First-principles data

crystal & space group & case & method & remark & result & measured \\
\hline
AgAu5In2 & Pmm2 & on the lattice of CoAu5In2 & r2SCAN-L & - & calculated Eg 0.00 eV & - \\
VW2Si6 & Immm & -0.8% uniaxial strain along [100] & r²SCAN & - & cell parameter a 3.163 Å; length of lattice vector b 7.793 Å; c-axis length 9.567 Å; volumetric mass density 8.268 g/cm3; mean distance to the closest neighbouring atom 2.564 Å; minimum distance from V to its nearest neighbors 2.560 Å & - \\
Pb2ZrSnO6 & Pm & - & GGA-PBEsol & - & lowest ω_opt(Γ) (< 0 if imaginary) -52.74 cm^-1 & - \\
Ca3LuNP2 & Immm & - & MACE-MPA-0+D3(BJ) (machine-learned potential) & - & K0 69 GPa & - \\
NiTiO3 & R32 & R32 order with 88% unlike pairs & HSE & not the ground state & calculated Eg 2.99 eV & - \\
LuAgOSe & P4/nmm & - & r²SCAN & - & C13 51.82 GPa; C33 118.5 GPa; C44 28.67 GPa; Voigt-Reuss-Hill Poisson ratio ν_VRH 0.303; isotropic aggregate VP 4.053 km/s; vt (polycrystal) 2.155 km/s & - \\
Hg2NI & P63/mmc & - & HSE & - & calculated minimum vertical band gap 1.781 eV; reciprocal of the direction-averaged inverse hole effective mass 0.596 m₀ & - \\
SrZrO3 & Cmcm & - & HSE & - & calculated minimum vertical band gap 5.112 eV & - \\
In2B2Sb3As & P3m1 & - & rev-vdW-DF2 & - & DOS within ~0.2 eV of EF 0.202 states/eV per atom & - \\
Cu7Si2 & P-3m1 & - & GGA-PBEsol & - & DOS within ~0.2 eV of EF 0.239 states/eV per atom & - \\
La2GaAl2Pb & P-6m2 & - & PET-MAD-S 1.6 (machine-learned potential) & without LO-TO splitting & highest optical phonon frequency at Γ 319 cm^-1 & - \\
C34H44 & P-1 & - & HISS & - & calculated minimum vertical band gap 2.333 eV & - \\
MnPd2Al4 & R-3m & spins alternating (10-10) planes & HSE & - & net magnetization 0.00 μB per atom & - \\
MnFeCoNi5 & P4/mmm & - & PET-OMat-S (machine-learned potential) & - & C44 132.7 GPa; Voigt-Reuss-Hill Poisson ratio ν_VRH 0.282; isotropic aggregate VP 5.920 km/s; vt (polycrystal) 3.263 km/s; Debye temperature from elastic wave velocities 484.9 K & - \\
LuInH4F2 & I4/mmm & - & HSE & - & calculated Eg 3.16 eV & - \\
GeS2 & P42/nmc & +2% uniaxial strain along [001] & r2SCAN0 & - & calculated Eg 3.33 eV & unstrained GeS2 (amorphous): optical gap 3.15 eV \\